Simulation summary

a-B<sub>0.6</sub>Si<sub>0.21</sub>Na<sub>0.19</sub>O<sub>1.415</sub> by r2SCAN with HSE06's shift (remark: a learned potential made the glass) => calculated optical band gap (Tauc) 7.031 eV, n at 633 nm 1.471
a-HfScO<sub>x</sub>N<sub>y</sub> (Hf:Sc = 91:9, O:N = 93:7) by r2SCAN with HSE06's shift (remark: a learned potential made the glass) => calculated optical band gap (Tauc) 4.568 eV, n at 633 nm 2.151
a-Al<sub>0.76</sub>B<sub>0.15</sub>Si<sub>0.09</sub>O<sub>1.545</sub> by r2SCAN with HSE06's shift (remark: a learned potential made the glass) => calculated optical band gap (Tauc) 5.993 eV, n at 633 nm 1.632
a-Hf<sub>0.59</sub>Si<sub>0.23</sub>Ta<sub>0.11</sub>La<sub>0.07</sub>O<sub>2.02</sub> by r2SCAN with HSE06's shift (remark: a learned potential made the glass) => calculated optical band gap (Tauc) 5.268 eV, n at 633 nm 1.955
a-Si<sub>0.71</sub>B<sub>0.23</sub>P<sub>0.06</sub>O<sub>1.915</sub> by r2SCAN with HSE06's shift (remark: a learned potential made the glass) => calculated optical band gap (Tauc) 8.108 eV, n at 633 nm 1.467
a-Si<sub>0.7</sub>W<sub>0.15</sub>Zr<sub>0.15</sub>O<sub>2.15</sub> by r2SCAN with HSE06's shift (remark: a learned potential made the glass) => calculated optical band gap (Tauc) 4.183 eV, n at 633 nm 1.676
a-Ge<sub>8</sub>Si<sub>28</sub>Te<sub>64</sub> by r2SCAN with HSE06's shift (remark: a learned potential made the glass; this method failed a lab check: Tauc gap, between like materials) => calculated optical band gap (Tauc) 0.943 eV
a-Sb<sub>58</sub>Te<sub>42</sub> by r2SCAN with HSE06's shift (remark: a learned potential made the glass; this method failed a lab check: Tauc gap, between like materials) => calculated optical band gap (Tauc) 0.410 eV
a-Se<sub>0.9</sub>Ge<sub>0.1</sub> by r2SCAN with HSE06's shift (remark: a learned potential made the glass; this method failed a lab check: Tauc gap, between like materials) => calculated optical band gap (Tauc) 1.579 eV
a-Al<sub>0.57</sub>Si<sub>0.33</sub>Y<sub>0.1</sub>O<sub>1.665</sub> by r2SCAN with HSE06's shift (remark: a learned potential made the glass) => calculated optical band gap (Tauc) 6.118 eV, n at 633 nm 1.641
a-SiMgO<sub>x</sub>N<sub>y</sub> (Si:Mg = 91:9, O:N = 59:41) by r2SCAN with HSE06's shift (remark: a learned potential made the glass) => calculated optical band gap (Tauc) 5.099 eV, n at 633 nm 1.751
a-Hf<sub>0.66</sub>Ta<sub>0.21</sub>Si<sub>0.13</sub>O<sub>2.105</sub> by r2SCAN with HSE06's shift (remark: a learned potential made the glass) => calculated optical band gap (Tauc) 5.113 eV, n at 633 nm 2.007